DFT results

a-Si–Al–O (24.3 at.% Si, 10.9 at.% Al and 64.9 at.% O) was studied in r2SCAN (remark: a learned potential made the glass), where its static relative permittivity equals 4.608.